First-principles data

the (114) Ca2VPt7P3 surface (I-4m2) was studied in r2SCAN, where its work function equals 4.5 eV.
The (211) surface of tetragonal CaTiO3 (I4/mcm) was studied in r2SCAN, where its surface energy σ equals 1.2 J/m2.
AgInGeS4 (I-4) was studied in HSE06, where its calculated bandgap equals 2.0 eV.
B2O3-II was studied in r2SCAN, where its magnetic moment equals 0.0 Bohr magnetons per atom.